AgPd2Sn [P4/mmm] / WC / N(E) within ~0.4 eV of EF: 0.446 states/eV per atom
hexagonal TaTi3C2N2 [No. 187] / PBEsol / incompressibility: 289 GPa
trigonal BaLu2O3 [No. 164] / r²SCAN / formation energy per atom: -2.9 eV/atom
rhombohedral SnWS4 [No. 160] / r2SCAN+D3(BJ) / cell volume per atom: 20 A^3/atom